Computed values

| crystal | symmetry | system | theory | remark | result |
|---|---|---|---|---|---|
| ScBiSeTe2 | R-3m | - | rev-vdW-DF2 | - | volume per atom 30.1 Å³ per atom |
| Ge3O4 | Pbam, #55 | - | r²SCAN | - | Debye temperature derived from elastic moduli 371.4 K |
| YCuP2S6 | P-31c | - | r²SCAN+D3(BJ) | - | heat of formation -0.88 eV per atom |
| Ti-Ir-Al compound Ti4IrAl5 | P4/mmm, #123 | - | r²SCAN | - | volume per atom 15.7 Å³ per atom |
| magnesium mercury sulfide (MgHg5S6) | R32, #155 | - | r²SCAN+D3(BJ) | - | me* 0.07 m_0 |
| sodium manganese fluoride (Na2MnF6) | P-31m, #162 | spins ferromagnetic | r²SCAN | - | volume per atom 12.2 Å³ per atom |
| SrCaPtCuAl4 | C2 | C2 order | BEEF-vdW | - | computed energy band gap 0.00 eV |
| rubidium sodium gold antimonide (Rb3NaAu2Sb2) | Pm, #6 | - | SevenNet-0 (machine-learned potential) | doubtful: it relaxed to a cell whose proportions differ from the given one's by over 8%; without LO-TO splitting | highest phonon wavenumber at q = 0 (without LO–TO splitting) 170 1/cm |
| GeBi4STe6 | P-3m1, #164 | - | LDA | doubtful: it includes the strain energy of another functional's geometry | heat of formation -0.21 eV per atom |
| BeAg2GeSe4 | Ama2, #40 | - | r²SCAN | - | density of states N(E) averaged over approximately EF ± 0.4 eV 0.374 states/eV per atom |
| USb | Fm-3m | - | optB86b-vdW | - | net magnetization 1.32 μB per atom |
| Fe-Pt-Hg compound FePt6Hg | P4/mmm, #123 | on the lattice of FePt6Zn | PBEsol | - | density of states N(E) averaged over approximately EF ± 0.2 eV 0.778 states/eV per atom; spin polarisation of the electronic states near the Fermi level -5.78 %; largest atomic spin magnetic moment 3.097 μ_B; orbital moment m_orb of the most strongly magnetic element 0.035 μ_B |